Simulation summary

Q: What does PBEsol give for a neutral vacancy on the Ti sublattice in hexagonal Ti$_2$AlN [P6$_3$/mmc] (32-atom supercell, referenced to the pure elements)?
A: The formation energy is 3.9 eV.

Task: estimate the LDA result for a neutral interstitial Cu atom in trigonal WMoSTe$_3$ [P3m1] (24-atom supercell, referenced to the pure elements) (remark: doubtful: it includes the strain energy of another functional's geometry).
Answer: formation energy 0.9 eV

Q: What does PET-OMat-S (machine-learned potential) give for a neutral interstitial H atom in orthorhombic Mg$_6$SiGe$_2$ [Immm] (36-atom supercell, referenced to the pure elements)?
A: The formation energy is 0.9 eV.

Task: estimate the AM05 result for a neutral vacancy on the O sublattice (3-fold site) in tetragonal K$_3$NbO$_8$ [I-42m] (24-atom supercell, referenced to the pure elements) (remark: doubtful: it includes the strain energy of another functional's geometry).
Answer: formation energy 0.0 eV

Task: estimate the PBEsol result for a neutral native Ba interstitial in hexagonal BaFe$_2$Al$_9$ [P6/mmm] (24-atom supercell, referenced to the pure elements) (remark: doubtful).
Answer: formation energy 4.6 eV

Task: estimate the MACE-MPA-0 (machine-learned potential) result for a neutral interstitial O atom in rhombohedral Y$_2$ScGaN$_4$ [R3m] (32-atom supercell, referenced to the pure elements).
Answer: formation energy -0.2 eV

Task: estimate the PW91 result for a neutral vacancy on the Mo sublattice (site 1 of 2) in trigonal WMoN$_2$ [P3m1] (referenced to the elemental phases, 32 atoms per supercell, biaxial ε$_∥$ = -2% in (0001)) (remark: doubtful: it includes the strain energy of another functional's geometry).
Answer: formation energy 0.2 eV

Task: estimate the MACE-MPA-0 (machine-learned potential) result for a neutral vacancy on the Pd sublattice in orthorhombic PdZnAl$_4$ [I222] (referenced to the elemental phases, 24 atoms per supercell, biaxial ε$_∥$ = -1.2% in (100)).
Answer: formation energy 2.2 eV